DFT results

An O atom (bonded to 2 In, 1 Ga and 1 Zn; 2.72 Å from the defect) at an O vacancy (charge +2; the missing O was bonded to 1 In, 2 Ga and 1 Zn; nearest metals In at 2.2 Å, Zn at 2.4 Å, Ga at 2.5 Å, Ga at 2.8 Å and In at 3.1 Å) in a-InGaZnO₄ cooled at a rate of 3 × 10¹² K/s was studied in r²SCAN (remark: not checked against measurements; a learned potential made the glass; without the cell's charged background, about 0.2 eV higher per unit of positive charge; with the core hole its sign may differ), where its O 1s XPS binding energy shift (initial-state approximation) referenced to the mean of all O sites in the defect-free film equals 0.55 eV and its initial-state O 1s core-level binding energy shift relative to the same atom in the defect-free structure equals 0.42 eV.